Computed values

the product complex of the gas-phase reaction Hf(CH3O)(MeCp)2(CH3) + cyclo[NHSiH2NHSiH2] → Hf(cyclo[NSiH2NHSiH2])(MeCp)2(CH3) + CH3OH, singlet; second reactant: a molecular model of a silazane ring of two Si; surface modeled: silicon nitride by r2SCAN-D4//ωB97X-D3(BJ) (remark: not checked against measurements; a structure keeps a stray imaginary mode) → 298 K enthalpy referenced to the isolated reactants 7.4 kJ/mol
the reactant complex of the gas-phase reaction HfCp2Cl2 + SiF(OH)(OSiH3)2 → Hf(OSiF(OSiH3)2)CpCl2 + CpH, singlet; second reactant: a molecular model of a silanol beside a fluoride; surface modeled: silica by r2SCAN-D4//ωB97X-D3(BJ) (remark: not checked against measurements) → 298 K enthalpy referenced to the isolated reactants -40.6 kJ/mol
the reactant complex of the gas-phase oxidative addition Pt(CH3)2 + SiH2Cl2 → PtH(SiHCl2)(CH3)2, singlet by PBE0-D3(BJ)//ωB97X-D3(BJ) (remark: not checked against measurements) → 298 K enthalpy referenced to the isolated reactants -78.3 kJ/mol
prereaction complex for Al(CH₃)₃(g) + SiH₃OH(g) → Al(OSiH₃)(CH₃)₂(g) + CH₄(g), singlet; second reactant: a molecular model of a lone silanol, in its smallest model; surface modeled: silica by r2SCAN-D4//ωB97X-D3(BJ) (remark: not checked against measurements) → 298 K enthalpy referenced to the isolated reactants -67.1 kJ/mol
intermediate of the gas-phase ligand exchange Mo(N(CH3)2)4 + SiH2Cl2 → Mo(N(CH3)2)3Cl + SiH2ClN(CH3)2, singlet, with both the old and the new bonds, off the path by PBE0-D3(BJ)//ωB97X-D3(BJ) (remark: not checked against measurements) → 298 K enthalpy referenced to the isolated reactants -23.2 kJ/mol
the product complex of the gas-phase silylation Ir(Me-amd)(CO)2 + SiH4 → Ir(SiH3)(CO)2 + HMe-amd, singlet; HMe-amd: N,N'-dimethylacetamidine, Me-amd: N,N'-dimethylacetamidinate by PW6B95-D3(BJ)//ωB97X-D3(BJ) (remark: not checked against measurements) → 298 K enthalpy referenced to the isolated reactants -58.2 kJ/mol
the product complex of the gas-phase ligand exchange RhCl(PF3)2 + Si2H6 → RhH(PF3)2 + SiH3SiH2Cl, singlet by r2SCAN-D4//ωB97X-D3(BJ) (remark: not checked against measurements) → 298 K enthalpy referenced to the isolated reactants -151.3 kJ/mol
reactant complex of the gas-phase oxidative addition MoCp(CO)(NO) + H2O → MoHCp(OH)(CO)(NO), singlet by PBE0-D3(BJ)//ωB97X-D3(BJ) (ωB97X-V for some structures) (remark: not checked against measurements) → 298 K enthalpy referenced to the isolated reactants -91.9 kJ/mol
precursor complex for gas-phase formation of Mo(NH₂O)(OH)I₂ by addition of MoO₂I₂ and NH₃, singlet by r2SCAN-D4//ωB97X-D3(BJ) (remark: not checked against measurements) → 298 K enthalpy referenced to the isolated reactants -56.7 kJ/mol
gas-phase NbCl₅ + AlI₃ ligand-exchange product complex before dissociation into NbCl₄I and AlClI₂, singlet by PBE0-D3(BJ)//ωB97X-D3(BJ) (remark: not checked against measurements) → 298 K enthalpy referenced to the isolated reactants -95.3 kJ/mol
reactant complex of the gas-phase reaction HfCpCl3 + HOSiH2OSiH2OH → Hf(OSiH2OSiH2OH)CpCl2 + HCl, singlet; second reactant: a molecular model of a pair of neighbouring silanols; surface modeled: silica by r2SCAN-D4//ωB97X-D3(BJ) (remark: not checked against measurements) → 298 K enthalpy referenced to the isolated reactants -81.8 kJ/mol
reactant complex of the gas-phase protolysis TiCpCl3 + HCOOH → Ti(HCOO)CpCl2 + HCl, singlet by ωB97M-V//ωB97X-D3(BJ) (remark: not checked against measurements) → 298 K enthalpy referenced to the isolated reactants -30.4 kJ/mol
reactant complex of the gas-phase oxidative addition Ru(dmbd)(CO)2 + HCl → RuH(dmbd)Cl(CO)2, singlet; dmbd: 2,3-dimethylbutadiene by PW6B95-D3(BJ)//ωB97X-D3(BJ) (remark: not checked against measurements) → 298 K enthalpy referenced to the isolated reactants -37.5 kJ/mol
reactant complex of the gas-phase oxidative addition Ir(C2H4)(acac) + HCl → IrH(C2H4)(acac)Cl, singlet; acac: acetylacetonate by r2SCAN-D4//ωB97X-D3(BJ) (remark: not checked against measurements) → 298 K enthalpy referenced to the isolated reactants -96.3 kJ/mol
reactant complex of the gas-phase abstraction Rh(acac)(cod) + H → Rh(CH3C(O)CHC(CH2)O)(cod) + H2, doublet; acac: acetylacetonate, cod: 1,5-cyclooctadiene by PBE0-D3(BJ)//ωB97X-D3(BJ) (remark: not checked against measurements) → 298 K enthalpy referenced to the isolated reactants -89.7 kJ/mol
the product complex of the gas-phase protolysis IrCl(CO)3 + CH3OH → Ir(CH3O)(CO)3 + HCl, singlet by PW6B95-D3(BJ)//ωB97X-D3(BJ) (remark: not checked against measurements) → 298 K enthalpy referenced to the isolated reactants 54.5 kJ/mol
prereaction complex for MoO₂Br₂(g) + C₆H₅OH(g) → MoO₂(OC₆H₅)Br(g) + HBr(g), singlet; second reactant: a molecular model of a phenolic hydroxyl; surface modeled: an oxidised carbon mask, or a resist by PW6B95-D3(BJ)//ωB97X-D3(BJ) (remark: not checked against measurements) → 298 K enthalpy referenced to the isolated reactants -28.7 kJ/mol
the reactant complex of the gas-phase reaction MoO2Br2 + Si(OOH)(OSiH3)3 → MoO2(OOSi(OSiH3)3)Br + HBr, singlet; second reactant: a molecular model of a hydroperoxide; surface modeled: silica by ωB97M-V//ωB97X-D3(BJ) (remark: not checked against measurements) → 298 K enthalpy referenced to the isolated reactants -48.2 kJ/mol
precursor complex in the gas-phase ligand metathesis of Ga(CH₃)₃ with Zn(C₂H₅)₂ giving Ga(C₂H₅)(CH₃)₂ and Zn(C₂H₅)(CH₃), singlet by ωB97M-V//ωB97X-D3(BJ) (remark: not checked against measurements) → 298 K enthalpy referenced to the isolated reactants -27.3 kJ/mol
pre-reaction complex of the gas-phase protolysis ScCl₃ + (CH₃)₃CNH₂ → Sc((CH₃)₃CNH)Cl₂ + HCl, singlet by ωB97M-V//ωB97X-D3(BJ) (remark: not checked against measurements) → 298 K enthalpy referenced to the isolated reactants -173.4 kJ/mol
the reactant complex of the gas-phase abstraction MoF6 + SiCl3 → MoF5 + SiCl3F, doublet by PW6B95-D3(BJ)//ωB97X-D3(BJ) (remark: not checked against measurements) → 298 K enthalpy referenced to the isolated reactants -9.0 kJ/mol
complex between the products MoF₄ and HF of the gas-phase MoF₅ + H abstraction reaction, triplet by PBE0-D3(BJ)//ωB97X-D3(BJ) (remark: not checked against measurements) → 298 K enthalpy referenced to the isolated reactants -207.7 kJ/mol
reactant complex (RC) of MoF₆(g) + Si(NH₂)₄(g) → Mo(NHSi(NH₂)₃)F₅(g) + HF(g), singlet; second reactant: a molecular model of an amino group; surface modeled: silicon nitride by r2SCAN-D4//ωB97X-D3(BJ) (remark: not checked against measurements) → 298 K enthalpy referenced to the isolated reactants -61.4 kJ/mol
precursor complex in the gas-phase ligand metathesis of WBr₅ with BH₃ giving WHBr₄ and BH₂Br, doublet by PBE0-D3(BJ)//ωB97X-D3(BJ) (remark: not checked against measurements; strong spin-orbit coupling is left out) → 298 K enthalpy referenced to the isolated reactants -39.7 kJ/mol
pre-reaction complex of the gas-phase protolysis AlCl₃ + H₂O₂ → Al(OOH)Cl₂ + HCl, singlet by r2SCAN-D4//ωB97X-D3(BJ) (remark: not checked against measurements) → 298 K enthalpy referenced to the isolated reactants -107.2 kJ/mol
RhCl(CO)₂···NH₃ precursor complex on the gas-phase oxidative-addition pathway to RhH(NH₂)Cl(CO)₂, singlet by r2SCAN-D4//ωB97X-D3(BJ) (remark: not checked against measurements) → 298 K enthalpy referenced to the isolated reactants -153.9 kJ/mol
prereaction complex for MoO₂Br₂(g) + Si(OSiH₃)₃(g) → MoO₂Br(g) + SiBr(OSiH₃)₃(g), doublet; second reactant: a molecular model of an E′ centre, which is a threefold Si with an unpaired electron; surface modeled: silica by r2SCAN-D4//ωB97X-D3(BJ) (remark: not checked against measurements) → 298 K enthalpy referenced to the isolated reactants -23.3 kJ/mol
ligand-transfer intermediate in the gas-phase reaction MoF₆ + AlH₃ → MoHF₅ + AlH₂F, singlet, with both the old and the new bonds by PW6B95-D3(BJ)//ωB97X-D3(BJ) (remark: not checked against measurements) → 298 K enthalpy referenced to the isolated reactants -112.2 kJ/mol
the reactant complex of the gas-phase abstraction Ru(CH3)Cp(CO)2 + H → Ru(CH2)Cp(CO)2 + H2, doublet by r2SCAN-D4//ωB97X-D3(BJ) (remark: not checked against measurements) → 298 K enthalpy referenced to the isolated reactants -0.7 kJ/mol
ligand-transfer intermediate in the gas-phase reaction RhCl(CO)₂ + Al(C₂H₅)₃ → Rh(C₂H₅)(CO)₂ + Al(C₂H₅)₂Cl, singlet, with both the old and the new bonds by ωB97M-V//ωB97X-D3(BJ) (remark: not checked against measurements) → 298 K enthalpy referenced to the isolated reactants -182.1 kJ/mol
entrance-channel complex of the gas-phase Si(OCH₃)₃(CH₂CH₂CH₃) + c-(OSiH₂OSiH₂OSiH₂OSiH₂) → Si(OCH₃)₂(CH₂CH₂CH₃)(OSiH₂OSiH₂OSiH₂OSiH₂OCH₃) reaction, singlet; second reactant: a molecular model of a siloxane ring of four Si; surface modeled: silica by r2SCAN-D4//ωB97X-D3(BJ) (remark: not checked against measurements) → 298 K enthalpy referenced to the isolated reactants -41.6 kJ/mol
the reactant complex of the gas-phase silylation RhCl(CO)2 + Si2Cl6 → Rh(SiCl3)(CO)2 + SiCl4, singlet by ωB97M-V//ωB97X-D3(BJ) (remark: not checked against measurements) → 298 K enthalpy referenced to the isolated reactants -69.9 kJ/mol